With RPBE//rev-vdW-DF2, we obtain for Nb(CH3)3Cl2 on Si-terminated NbSi2(10-12) with 6.5 preadsorbed CH3 per nm² (lateral cell area: 1.53 nm²) (remark: the same calculation in rev-vdW-DF2 missed its lab check on clean surfaces; the surface itself rearranges; may include a further rebuilding of the surface) an energy of adsorption (negative = exothermic) of 0.27 eV.
Calculations on Al(iPr-amd)(CH3)2 adsorbed on Al/Cu-terminated θ-CuAl2(101) (iPr-amd: N,N'-diisopropylacetamidinate) with rev-vdW-DF2 (remark: this method missed its lab check) yield an energy of adsorption (negative = exothermic) of -0.99 eV and a formation energy relative to Al(s), CH4(g), NH3(g) and H2(g) of 5.68 eV.
Calculations on Hhfac adsorbed on Al/Cu-terminated η2-CuAl(001) (axes b < c < a) (Hhfac: hexafluoroacetylacetone (enol)) with RPBE//rev-vdW-DF2 (remark: the same calculation in rev-vdW-DF2 missed its lab check) yield an energy of adsorption (negative = exothermic) of -1.49 eV and a ΔE_f [H2O(g)/CH4(g)/HF(g)/H2(g) reference] of 9.84 eV.
With RPBE//rev-vdW-DF2, we obtain for an Al(CH3)2Cl surface species on the mixed Al–Sc termination of Al3Sc(111) with cyclopentadienyl (Cp) preadsorbed at an areal density of 3.0 nm⁻² (lateral cell area: 2.03 nm²) (remark: the same calculation in rev-vdW-DF2 missed its lab check on clean surfaces; the surface itself rearranges; may include a further rebuilding of the surface) an energy of adsorption (negative = exothermic) of 0.37 eV.
With RPBE//rev-vdW-DF2, we obtain for CH3CH(CH3)NCHCHNC(CH2)CH3 on the Al-terminated (100) surface of NiAl (remark: the same calculation in rev-vdW-DF2 missed its lab check) an energy of adsorption (negative = exothermic) of -2.80 eV and a reaction energy to form it from the gases CH4, NH3 and H2 of 8.04 eV.
With rev-vdW-DF2, we obtain for CH3OH adsorbed on Ru(0001) precovered with 2.0 CH2CHCHCH2 per nm² (1.02 nm² cell) (remark: this method missed its lab check on clean surfaces) an energy of adsorption (negative = exothermic) of -0.57 eV.
Calculations on ZnEt2 adsorbed on GaN(0001), with three Cl for every four top Ga atoms (adsorbed without dissociation, 0.95/nm²) with r²SCAN+rVV10 (remark: not checked against measurements; the slab has an unscreened polarization field) yield an adsorption energy, defined as E(adsorbate/surface) − E(surface) − E(free adsorbate) of -0.47 eV.
With RPBE-D3//r²SCAN+rVV10, we obtain for GaEt3 adsorbed on bare MgO(100) (adsorbed without dissociation, 0.71/nm²) (remark: not checked against measurements) an adsorption energy, defined as E(adsorbate/surface) − E(surface) − E(free adsorbate) of -1.57 eV.